Calculated properties

According to PBEsol, ordered Ba₀.₅Sr₀.₅Pb₃ (Fm3̄m, #225) (remark: doubtful: the cell and its end members may not have kept one structure) has an enthalpy of mixing ΔH_mix from the Pm3̄m end members SrPb₃ and BaPb₃ of 3.985 meV atom⁻¹.